DFT results

1. monoclinic SrZr(AsO4)2 (#12): r2SCAN elastic constant C46 -13.9 GPa